Simulation summary

WC run on WMoAuAl5 (space group Pmm2) finished: formation enthalpy = -0.27 eV atom⁻¹
DFT-PBEsol run on Nb2Co2Al (space group Immm) finished: formation enthalpy = -0.27 eV atom⁻¹
DFT-PBEsol run on ordered Hf0.5ZrTi0.5N (space group Pm, #6) finished: formation enthalpy = -1.40 eV atom⁻¹
DFT-PBEsol run on Hf2Zr7C6 (space group P1, #1) finished: formation enthalpy = -0.81 eV atom⁻¹
MACE-MPA-0 (machine-learned potential) run on MoSn3S6Se2 (space group C2/m, #12) finished: formation enthalpy = -0.38 eV atom⁻¹
BEEF-vdW run on Sb3SeS (space group Cmcm, #63) finished: formation enthalpy = 0.09 eV atom⁻¹
DFT-PBEsol run on ZnSnCl6 (space group P3, #143) finished: formation enthalpy = -0.96 eV atom⁻¹
mBEEF run on ordered Ba0.2Sr0.8O (space group C2/m, #12) (remark: doubtful: it includes the strain energy of another functional's geometry) finished: formation enthalpy = -2.94 eV atom⁻¹
BLYP run on LaTiPt2Ge2 (space group P-3m1, #164) (remark: doubtful: it includes the strain energy of another functional's geometry) finished: formation enthalpy = -0.85 eV atom⁻¹
DFT-PBEsol run on RuCo3Ni (space group R3m, #160) finished: formation enthalpy = 0.12 eV atom⁻¹
DFT-r2SCAN run on Ti5In (space group Cmmm, #65) finished: formation enthalpy = -0.11 eV atom⁻¹
DFT-PBEsol run on Ag3Co5 (space group Pmm2, #25) finished: formation enthalpy = 0.39 eV atom⁻¹
RPA@r²SCAN run on La2OsRu2Ni (space group C2/m) finished: formation enthalpy = -0.12 eV atom⁻¹
DFT-PBEsol run on Ti4N3 (space group I4/mmm, #139) finished: formation enthalpy = -1.76 eV atom⁻¹
DFT-HSE06 run on In4Al3P5As2 (space group R3m, #160) finished: formation enthalpy = -0.46 eV atom⁻¹
DFT-r2SCAN run on Ti2IrPtNi2Tl2 (space group P-4m2) finished: formation enthalpy = -0.21 eV atom⁻¹
DFT-PBEsol run on ordered Hf0.8Zr0.2Ir (space group P4/mmm, #123) finished: formation enthalpy = -0.88 eV atom⁻¹
SOGGA run on CdHg3STe3 (space group Pmm2) (remark: doubtful: it includes the strain energy of another functional's geometry) finished: formation enthalpy = -0.18 eV atom⁻¹
DFT-r2SCAN run on Sr3V2O8 (space group C2, #5) (remark: doubtful: it includes the strain energy of another functional's geometry) finished: formation enthalpy = -3.15 eV atom⁻¹
DFT-PBEsol run on TiZnAl (space group P63/mmc) finished: formation enthalpy = -0.33 eV atom⁻¹
vdW-DF-C09 run on SrCuPb (space group P63/mmc, #194) finished: formation enthalpy = -0.28 eV atom⁻¹
DFT-PBEsol run on Cs2ZnS2 (space group Ibam, #72) finished: formation enthalpy = -1.11 eV atom⁻¹
DFT-HSE06 run on Hf2TaWCr8 (space group P-4m2, #115) finished: formation enthalpy = 0.68 eV atom⁻¹
RPA@r²SCAN run on Sc3In (space group Pm-3m, #221) (remark: doubtful: it includes the strain energy of another functional's geometry) finished: formation enthalpy = -0.29 eV atom⁻¹